Calculated properties

Formula; Space group; Theory; Remark; Calculated bandgap energy [eV]
InPb2Ba4TlO12; R-3, #148; r2SCAN+rVV10; -; 0.0
NbSe2I2; C2/m, #12; r2SCAN+rVV10; -; 1.2
TaZrSiBO8; I-4m2, #119; DD-r2SCANH with spin-orbit coupling; -; 5.8
BP3O6N2; P1, #1; GW (G0W0 from r2SCAN); -; 9.3
AuPd2Zn4AgO8; Pmmm, #47; HSE06; -; 1.9
As2TeO8; C2/m; HSE06; -; 2.6
AlCdMgBiTe2; Imm2, #44; HSE06; -; 0.5
RhSiSe; P21/c; DD-r2SCANH with spin-orbit coupling; -; 1.0
ordered Sn0.5Ge0.5As; R3m, #160; HSE06; -; 0.0
KCrF3 (potassium trifluorochromate(II)); Pnma, #62; HSE06; -; 3.7
ScGdNaKS4; P2_1/m, #11; HSE06; -; 2.8
BiDyNdO4Br; P4mm, #99; r2SCAN; 4f levels left out; 2.2
ScCuPbTe3; Cmcm, #63; r2SCAN+rVV10; -; 0.3
TlBa2NbO6; R-3; G0W0 with spin-orbit coupling; -; 3.9
Mg3Se2S; P6_3/mmc, #194; TASK; -; 4.4
Cs2GeTe3; P-1, #2; HSE06; -; 1.6